First-principles data

AgCuTi2 [P4mm, No. 99], +1.5% (001) biaxial strain by LDA → density of states at the Fermi level 0.629 states/eV per atom, mean Fermi velocity 3.626 10⁵ m/s
C2TaTi [P-6m2, No. 187], external pressure of 3 GPa by PBEsol+SOC → density of states at the Fermi level 0.435 states/eV per atom, mean Fermi velocity 5.213 10⁵ m/s
CuZn2I6, sheet, on the lattice of CuNi2I6 by PBE (remark: doubtful) → density of states at the Fermi level 0.302 states/eV per atom, spin polarisation near the Fermi level -56.62 %, largest spin moment on one atom 0.227 μB
layered LiO2Ti, same cell size and shape as LiCrO2 by PBEsol → density of states at the Fermi level 0.449 states/eV per atom